Calculations on an isolated pair of neutral Na and Bi atoms (lowest electronic state found, relative to the separate atoms) with scalar-relativistic CCSD(T) (remark: not checked against measurements; lacks spin-orbit coupling, which matters here) yield an interaction energy at a separation of 2.6 Å of -0.754 eV.

With scalar-relativistic MP2, we obtain for a pair of neutral Ga and W atoms in vacuum (lowest-lying state found, measured from the free-atom dissociation limit) (remark: not checked against measurements; lacks spin-orbit coupling, which matters here) an interaction energy at a separation of 1.8 Å of 3.958 eV, an interaction energy at a separation of 2 Å of 0.478 eV, an interaction energy at a separation of 2.2 Å of -1.420 eV and an interaction energy at a separation of 2.4 Å of -2.072 eV.

With scalar-relativistic LDA, we obtain for a pair of neutral Rh and Tl atoms in vacuum (lowest-lying state found, measured from the free-atom dissociation limit) (remark: not checked against measurements; lacks spin-orbit coupling, which matters here) an interaction energy at a separation of 1.1 Å of 188.4 eV, an interaction energy at a separation of 1.2 Å of 121.8 eV, an interaction energy at a separation of 1.3 Å of 78.28 eV, an interaction energy at a separation of 1.4 Å of 49.72 eV, an interaction energy at a separation of 1.5 Å of 30.89 eV and an interaction energy at a separation of 1.6 Å of 18.46 eV.

Calculations on a pair of neutral Be and Si atoms in vacuum (lowest-lying state found, measured from the free-atom dissociation limit) with scalar-relativistic ωB97M-V (remark: not checked against measurements) yield an interaction energy at a separation of 0.25 Å of 931.0 eV, an interaction energy at a separation of 0.3 Å of 659.5 eV, an interaction energy at a separation of 0.35 Å of 475.3 eV, an interaction energy at a separation of 0.4 Å of 346.6 eV, an interaction energy at a separation of 0.45 Å of 255.9 eV and an interaction energy at a separation of 0.5 Å of 191.4 eV.

Calculations on a pair of neutral Ta and Tl atoms in vacuum (lowest-lying state found, measured from the free-atom dissociation limit) with scalar-relativistic r2SCAN (remark: not checked against measurements) yield an interaction energy at a separation of 0.45 Å of 7791.6 eV, an interaction energy at a separation of 0.5 Å of 5448.0 eV, an interaction energy at a separation of 0.6 Å of 2788.2 eV, an interaction energy at a separation of 0.7 Å of 1544.1 eV, an interaction energy at a separation of 0.8 Å of 894.3 eV and an interaction energy at a separation of 0.9 Å of 536.5 eV.

With scalar-relativistic Hartree-Fock, we obtain for an isolated pair of neutral I and Os atoms (lowest electronic state found, relative to the separate atoms) (remark: not checked against measurements; lacks spin-orbit coupling, which matters here) an interaction energy at a separation of 1.2 Å of 141.5 eV, an interaction energy at a separation of 1.3 Å of 93.84 eV, an interaction energy at a separation of 1.4 Å of 62.60 eV, an interaction energy at a separation of 1.5 Å of 40.95 eV, an interaction energy at a separation of 1.6 Å of 26.55 eV and an interaction energy at a separation of 1.8 Å of 10.58 eV.

With scalar-relativistic CCSD(T), we obtain for a pair of neutral Al and Br atoms in vacuum (lowest-lying state found, measured from the free-atom dissociation limit) (remark: not checked against measurements) an interaction energy at a separation of 0.2 Å of 8663.5 eV, an interaction energy at a separation of 0.25 Å of 5421.2 eV, an interaction energy at a separation of 0.3 Å of 3535.5 eV, an interaction energy at a separation of 0.35 Å of 2399.4 eV, an interaction energy at a separation of 0.4 Å of 1697.2 eV and an interaction energy at a separation of 0.45 Å of 1246.1 eV.

With scalar-relativistic CCSD(T), we obtain for a pair of neutral Be and In atoms in vacuum (lowest-lying state found, measured from the free-atom dissociation limit) (remark: not checked against measurements) an interaction energy at a separation of 0.9 Å of 62.57 eV, an interaction energy at a separation of 1 Å of 41.02 eV, an interaction energy at a separation of 1.1 Å of 27.74 eV, an interaction energy at a separation of 1.2 Å of 19.17 eV, an interaction energy at a separation of 1.3 Å of 13.38 eV and an interaction energy at a separation of 1.4 Å of 9.389 eV.

Calculations on a pair of neutral Co and Sn atoms in vacuum (lowest-lying state found, measured from the free-atom dissociation limit) with scalar-relativistic PBE0 (remark: not checked against measurements) yield an interaction energy at a separation of 1.3 Å of 40.40 eV, an interaction energy at a separation of 1.4 Å of 25.81 eV, an interaction energy at a separation of 1.5 Å of 16.29 eV, an interaction energy at a separation of 1.6 Å of 9.768 eV, an interaction energy at a separation of 1.8 Å of 2.567 eV and an interaction energy at a separation of 2 Å of -0.419 eV.

Calculations on an isolated pair of neutral Si atoms (lowest electronic state found, relative to the separate atoms) with scalar-relativistic Hartree-Fock (remark: not checked against measurements) yield an interaction energy at a separation of 0.125 Å of 10041.7 eV, an interaction energy at a separation of 0.15 Å of 7389.9 eV, an interaction energy at a separation of 0.2 Å of 4329.5 eV, an interaction energy at a separation of 0.25 Å of 2721.9 eV, an interaction energy at a separation of 0.3 Å of 1819.8 eV and an interaction energy at a separation of 0.35 Å of 1288.1 eV.

Calculations on a pair of neutral Lu and Ir atoms in vacuum (lowest-lying state found, measured from the free-atom dissociation limit) with scalar-relativistic r2SCAN (remark: not checked against measurements) yield an interaction energy at a separation of 0.45 Å of 7246.8 eV, an interaction energy at a separation of 0.5 Å of 5092.5 eV, an interaction energy at a separation of 0.6 Å of 2577.1 eV, an interaction energy at a separation of 0.7 Å of 1387.9 eV, an interaction energy at a separation of 0.8 Å of 781.8 eV and an interaction energy at a separation of 0.9 Å of 451.2 eV.

With scalar-relativistic LDA, we obtain for an isolated pair of neutral Li and Ta atoms (lowest electronic state found, relative to the separate atoms) (remark: not checked against measurements; lacks spin-orbit coupling, which matters here) an interaction energy at a separation of 0.7 Å of 119.1 eV, an interaction energy at a separation of 0.8 Å of 73.04 eV, an interaction energy at a separation of 0.9 Å of 45.16 eV, an interaction energy at a separation of 1 Å of 27.87 eV, an interaction energy at a separation of 1.1 Å of 17.16 eV and an interaction energy at a separation of 1.2 Å of 10.59 eV.

With scalar-relativistic r2SCAN, we obtain for a pair of neutral C and Tl atoms in vacuum (lowest-lying state found, measured from the free-atom dissociation limit) (remark: not checked against measurements) an interaction energy at a separation of 0.2 Å of 7677.6 eV, an interaction energy at a separation of 0.25 Å of 4767.6 eV, an interaction energy at a separation of 0.3 Å of 3127.1 eV, an interaction energy at a separation of 0.35 Å of 2115.5 eV, an interaction energy at a separation of 0.4 Å of 1480.9 eV and an interaction energy at a separation of 0.45 Å of 1070.0 eV.

Calculations on a pair of neutral Fe and Cd atoms in vacuum (lowest-lying state found, measured from the free-atom dissociation limit) with scalar-relativistic ωB97M-V (remark: not checked against measurements) yield an interaction energy at a separation of 1.3 Å of 42.48 eV, an interaction energy at a separation of 1.4 Å of 28.75 eV, an interaction energy at a separation of 1.5 Å of 19.24 eV, an interaction energy at a separation of 1.6 Å of 12.94 eV, an interaction energy at a separation of 1.8 Å of 5.813 eV and an interaction energy at a separation of 2 Å of 2.586 eV.

With scalar-relativistic MP2, we obtain for a pair of neutral V and Co atoms in vacuum (lowest-lying state found, measured from the free-atom dissociation limit) (remark: not checked against measurements; far from CCSD(T), as second order isn't enough) an interaction energy at a separation of 1.1 Å of 24.50 eV, an interaction energy at a separation of 1.5 Å of -5.819 eV and an interaction energy at a separation of 1.8 Å of -5.382 eV.

With scalar-relativistic r2SCAN, we obtain for a pair of neutral V and Pd atoms in vacuum (lowest-lying state found, measured from the free-atom dissociation limit) (remark: not checked against measurements) an interaction energy at a separation of 0.25 Å of 10803.9 eV, an interaction energy at a separation of 0.3 Å of 7050.5 eV, an interaction energy at a separation of 0.35 Å of 4727.7 eV, an interaction energy at a separation of 0.4 Å of 3302.3 eV, an interaction energy at a separation of 0.45 Å of 2373.4 eV and an interaction energy at a separation of 0.5 Å of 1749.8 eV.

Calculations on a pair of neutral Fe and Se atoms in vacuum (lowest-lying state found, measured from the free-atom dissociation limit) with scalar-relativistic ωB97M-V (remark: not checked against measurements) yield an interaction energy at a separation of 1.2 Å of 39.57 eV, an interaction energy at a separation of 1.3 Å of 24.20 eV, an interaction energy at a separation of 1.4 Å of 14.26 eV, an interaction energy at a separation of 1.5 Å of 7.905 eV, an interaction energy at a separation of 1.6 Å of 3.381 eV and an interaction energy at a separation of 1.8 Å of -0.957 eV.

With scalar-relativistic ωB97M-V, we obtain for a pair of neutral N and Os atoms in vacuum (lowest-lying state found, measured from the free-atom dissociation limit) (remark: not checked against measurements; lacks spin-orbit coupling, which matters here) an interaction energy at a separation of 0.8 Å of 133.2 eV, an interaction energy at a separation of 0.9 Å of 72.78 eV, an interaction energy at a separation of 1 Å of 38.52 eV, an interaction energy at a separation of 1.1 Å of 18.65 eV, an interaction energy at a separation of 1.2 Å of 7.051 eV and an interaction energy at a separation of 1.3 Å of 0.450 eV.

With scalar-relativistic MP2, we obtain for a pair of neutral Mg and Ni atoms in vacuum (lowest-lying state found, measured from the free-atom dissociation limit) (remark: not checked against measurements; far from CCSD(T), as second order isn't enough) an interaction energy at a separation of 2.2 Å of -2.219 eV.

Calculations on a pair of neutral Nb and Tl atoms in vacuum (lowest-lying state found, measured from the free-atom dissociation limit) with scalar-relativistic CCSD(T) (remark: not checked against measurements) yield an interaction energy at a separation of 1 Å of 283.1 eV.

With scalar-relativistic LDA, we obtain for an isolated pair of neutral Ba and La atoms (lowest electronic state found, relative to the separate atoms) (remark: not checked against measurements) an interaction energy at a separation of 1.4 Å of 81.96 eV, an interaction energy at a separation of 1.5 Å of 57.50 eV, an interaction energy at a separation of 1.6 Å of 39.50 eV, an interaction energy at a separation of 1.8 Å of 18.08 eV, an interaction energy at a separation of 2 Å of 7.481 eV and an interaction energy at a separation of 2.2 Å of 2.352 eV.

With scalar-relativistic MP2, we obtain for a pair of neutral Y and Ru atoms in vacuum (lowest-lying state found, measured from the free-atom dissociation limit) (remark: not checked against measurements; far from CCSD(T), as second order isn't enough) an interaction energy at a separation of 1.4 Å of 17.95 eV and an interaction energy at a separation of 1.5 Å of 7.368 eV.

Calculations on an isolated pair of neutral Mg and Ca atoms (lowest electronic state found, relative to the separate atoms) with scalar-relativistic Hartree-Fock (remark: not checked against measurements) yield an interaction energy at a separation of 0.4 Å of 1128.8 eV, an interaction energy at a separation of 0.45 Å of 816.8 eV, an interaction energy at a separation of 0.5 Å of 600.9 eV, an interaction energy at a separation of 0.6 Å of 348.2 eV, an interaction energy at a separation of 0.7 Å of 220.2 eV and an interaction energy at a separation of 0.8 Å of 150.0 eV.

With scalar-relativistic LDA, we obtain for a pair of neutral Si and As atoms in vacuum (lowest-lying state found, measured from the free-atom dissociation limit) (remark: not checked against measurements) an interaction energy at a separation of 0.2 Å of 8760.6 eV, an interaction energy at a separation of 0.25 Å of 5475.7 eV, an interaction energy at a separation of 0.3 Å of 3559.4 eV, an interaction energy at a separation of 0.35 Å of 2402.0 eV, an interaction energy at a separation of 0.4 Å of 1687.1 eV and an interaction energy at a separation of 0.45 Å of 1229.1 eV.